Simulation summary

1. amorphous Ga-Zn oxide (Ga:Zn = 1:1), O atom (bonded to 1 Ga and 2 Zn; 3.55 Å from the defect) at interstitial H (charge +1; as a hydroxyl; nearest metals Ga at 2.4 Å, Zn at 2.6 Å, Ga at 2.7 Å, Zn at 2.9 Å and Ga at 3.1 Å): DFT-r2SCAN (remark: not checked against measurements; a learned potential made the glass; without the cell's charged background, about 0.2 eV higher per unit of positive charge; with the core hole its sign may differ) O 1s XPS binding energy shift (initial-state approximation) referenced to the mean of all O sites in the defect-free film -0.25 eV, initial-state chemical shift of the O 1s XPS binding energy from the same atom's defect-free value 0.29 eV